First-principles data

Crystal & Symmetry & Case & Theory & Remark & Ionization potential [eV] \\
\hline
Ruddlesden–Popper potassium tetrafluoronickelate(II) & - & (001) facet, 6.5-Å-thick slab & r2SCAN meta-GGA & not the ground state & 4.36 \\
ordered CaS$_{0.8}$Se$_{0.2}$ & C2/m & (100) facet, 11.6-Å-thick slab & GGA-PBEsol & - & 3.73 \\
Al$_{2}$GaN$_{3}$ & Cc & (010) facet, 4.7-Å-thick slab & HSE06 hybrid DFT & - & 5.97 \\
InLi$_{2}$RbCl$_{6}$ & R$\bar{3}$ & (11$\bar{2}$0) facet, 12.7-Å-thick slab & GGA-PBEsol & - & 7.31 \\